Computed values

Within DFT-r2SCAN, Ca3NiSn4 [No. 59] is found to have a D(EF) of 0.52 per eV per atom.
Within DFT-r2SCAN, Pd3Pt2Sb [No. 65] is found to have a D(EF) of 0.63 per eV per atom.